HISS + transition-state theory with a kT/h prefactor predicts that a Ga dangling bond (backed by three As) near the interface of Al2O3 on In0.5Ga0.5As(110) (1.2 Å into the In0.5Ga0.5As from interface 1, the upper (110) face of In0.5Ga0.5As against Al2O3, total charge 0, reaction: Ga-H + H2O → Ga-OH + H2) (remark: one path at one site in one model; not checked against measurements) has a log10(kf/s⁻¹) with zero-point energy correction at 125 °C of 2.7 and a log10(kf/s⁻¹) with zero-point energy correction at 400 °C of 7.1. RPBE + transition-state theory with a kT/h prefactor gives the •Ga≡N3 defect near the interface of SiO₂ on polar-face GaN (0.7 Å into the GaN from interface 1, the Ga face, (0001), of GaN against SiO2, total charge 0, reaction: among the atoms of Ga-H + H′2, a step that breaks Ga-O, Ga-H and H-H and forms Ga-H and H-H) (remark: one path at one site in one model; a more direct path may be much lower; not checked against measurements) a log10(kf/s⁻¹) with zero-point energy correction at 125 °C of 1.6 and a log10(kf/s⁻¹) with zero-point energy correction at 400 °C of 6.4. RPBE + transition-state theory with a kT/h prefactor predicts that a near-interface Si dangling bond with three C back-bonds at SiO₂/4H-SiC(112̄0) (0.8 Å into the 4H-SiC from interface 1, total charge 0, reaction: Si-H + H2O → Si-OH + H2) (remark: one path at one site in one model; more than one step, with one saddle converged; the reactants have a lower arrangement; not checked against measurements) has a log10(kf/s⁻¹) with zero-point energy correction at 125 °C of -4.1 and a log10(kf/s⁻¹) with zero-point energy correction at 400 °C of 3.1. HISS + transition-state theory with a kT/h prefactor gives near-interface O vacancy in Al₂SiO₅/GaN(0001) (3.0 Å into the amorphous Al2SiO5 from interface 1, the Ga face, (0001), of GaN against Al2SiO5, total charge 0, reaction: the O vacancy + H2 → 2 H on its cations) (remark: one path at one site in one model; may include a change elsewhere in the stack; not checked against measurements) a log10(kf/s⁻¹) with zero-point energy correction at 125 °C of 2.7, a log10(kf/s⁻¹) with zero-point energy correction at 400 °C of 7.1, a log10 of the ZPE-corrected reverse rate constant in s⁻¹ at 125 °C of -5.2 and a log10 of the ZPE-corrected reverse rate constant in s⁻¹ at 400 °C of 2.4. HSE06 + transition-state theory with a kT/h prefactor gives a Ga dangling bond back-bonded to three N atoms near the HfO₂/GaN(0001) interface (0.7 Å into the GaN from interface 1, the Ga face, (0001), of GaN against HfO2, total charge 0, reaction: Ga-H + H2O → Ga-OH + H2) (remark: one path at one site in one model; not checked against measurements) a log10(kf/s⁻¹) with zero-point energy correction at 125 °C of -2.6, a log10(kf/s⁻¹) with zero-point energy correction at 400 °C of 4.0, a log10 of the ZPE-corrected reverse rate constant in s⁻¹ at 125 °C of -3.5 and a log10 of the ZPE-corrected reverse rate constant in s⁻¹ at 400 °C of 3.4. r²SCAN + transition-state theory with a kT/h prefactor gives an N dangling bond bonded to two Ga and one Al, close to the interface of Si₃N₄ on polar Al₀.₂₅Ga₀.₇₅N faces (0.8 Å into the Al0.25Ga0.75N from interface 2, the N face, (000-1), of Al0.25Ga0.75N against Si3N4, total charge 0, reaction: N-H → bare N + H on a nearby anion) (remark: one path at one site in one model; not checked against measurements) a log10(kf/s⁻¹) with zero-point energy correction at 125 °C of -6.9, a log10(kf/s⁻¹) with zero-point energy correction at 400 °C of 1.4, a log10 of the ZPE-corrected reverse rate constant in s⁻¹ at 125 °C of 4.3 and a log10 of the ZPE-corrected reverse rate constant in s⁻¹ at 400 °C of 8.0.